Simulation summary

1. CoUTe2 in P4/nmm, #129: r2SCAN mass per unit volume 9.87 g/cm³, E_compound − E_competing phases 340 meV atom⁻¹, cohesive energy E_c 4.15 eV atom⁻¹, DOS(E_F) 0.54 per eV per atom
2. Si: the Si(001) surface with 2 Sn and 1 H added, structure 536d69: our DFT code (PBEsol) energy relative to the initial configuration -0.34 eV
3. Cs7Li2Si2O8 in P-1, (1-10) surface: PBE γ_surf 0.1 J m⁻²
4. Nb3Ru2CuSn3 in Imm2, #44: r2SCAN total magnetic moment per atom 0.0 Bohr magnetons per atom
5. ZrPd5Ga2 in I4/mmm: r2SCAN cell volume per atom 15 Å³ per atom
6. CsPa2As3 in P-3m1, #164: PBE mass per unit volume 7.56 g/cm³, E_compound − E_competing phases 17 meV atom⁻¹, cohesive energy E_c 4.78 eV atom⁻¹, DOS(E_F) 1.11 per eV per atom
7. ZrCuAu in I4mm, #107: r2SCAN E_f -0.4 eV atom⁻¹
8. VMo4B2As in I4/mcm, #140: r2SCAN+rVV10 calculated E_g 0.0 eV
9. BeZnPoTe in Pmc21, #26: r2SCAN+rVV10 cell volume per atom 26 Å³ per atom
10. NH-bridged dimer HO–Si(O)(O)–NH–Si–CH3 subjected to +0.5% strain: PBE sum of the strain and steric energies 0.60 eV per dimer, ionization energy (IE) 3.89 eV
11. GaAs with 35% AlAs, doped with 10^19 cm⁻³ Be, grown at 725 °C with anion share 0.6: VASP (PBEsol with hybrid band edges) (remark: in holes, at the solubility limit) log10 of the doping limit in cm⁻³ 19.39
12. CuScS2 in P3m1, (01-13) surface: r2SCAN+rVV10 γ_surf 0.8 J m⁻²
13. NaCl-type HgTe(1 0 0): PBE work function Φ 4.8 eV; vs measured: HgTe (F-43m): work function 5.9 eV
14. HfIrGe in Pnma: r2SCAN E_f -0.9 eV atom⁻¹
15. CsY2CuS4 in Cmcm, #63: r2SCAN mass per unit volume 4.30 g/cm³, E_compound − E_competing phases -7 meV atom⁻¹, cohesive energy E_c 4.98 eV atom⁻¹
16. Ba2YBiO6 in R-3, #148: r2SCAN clamped-ion permittivity ε_∞ computed with the r2SCAN functional 4.36
17. BaCuP(11-22) in P63/mmc, #194: r2SCAN+rVV10 γ_surf 0.9 J m⁻²
18. Ir3Ge7(2 1 1) in Im-3m, #229: r2SCAN work function Φ 4.7 eV
19. KLiSiF6 in F-43m: r2SCAN+U ΔSCF, scaled to measurement first 4f–5d transition energy of divalent europium in absorption 4.03 eV, spectral position of the Eu(II) 5d-4f emission 3.59 eV
20. BaCuSb in P63/mmc, #194: r2SCAN+rVV10 calculated E_g 0.0 eV
21. CdP2O6 in C2/c, #15: r2SCAN+U, scaled to measurement Mn²⁺ emission energy (r2SCAN+U) 2.22 eV
22. GdY2Pd3 in P4/mmm, #123: r2SCAN E_f -0.9 eV atom⁻¹
23. Th4CuAl7H in P3m1, no spin: r2SCAN E_f -0.5 eV atom⁻¹
24. Cu–0.12% In with a grain size of 200 nm and Σ5(100) twist grain boundaries: PBE activation and segregation energies in a Korhonen-type stress, solute and void model log₁₀(τ/h) 2.99
25. K3AsSe4 in R3c, #161, hydrogen at an interstitial site: r2SCAN+rVV10, against HSE06's band edges donor level below the CBM 0.99 eV, acceptor level of interstitial hydrogen above the valence-band maximum 1.27 eV, deepest defect level measured from the nearest band edge 0.99 eV
26. MoS2: monolayer MoS2 with 1 Cl and 1 H added, and 1 S removed, structure daf1de: our DFT code (PBEsol) energy relative to the initial configuration -0.24 eV
27. 4H-GaN with a thickness of 10 µm and a doping density of 2 × 10^15 cm^-3: PBE electron-phonon scattering with PBE bands corrected to HSE06, in an energy-diffusion equation electron drift velocity at the breakdown field 0.972 10⁷ cm/s
28. Li2PtPb in F-43m: r2SCAN+rVV10 E_f -0.5 eV atom⁻¹
29. Cs3Rh4Zn2As6 in I4/mmm, #139: r2SCAN+rVV10 cell volume per atom 24 Å³ per atom
30. Zr4As3Te2 in P-3m1, #164: PBEsol E_f -1.1 eV atom⁻¹
31. Ni3Sb2Se2 in P-3m1, #164: r2SCAN mass per unit volume 7.61 g/cm³, cohesive energy E_c 3.69 eV atom⁻¹, DOS(E_F) 0.365 per eV per atom
32. beta-Sn(1 0 1): r2SCAN γ_surf 0.5 J m⁻²; vs measured: Sn (I41/amd): mean surface energy 0.685 J/m² (solid-vapour, at the melting point)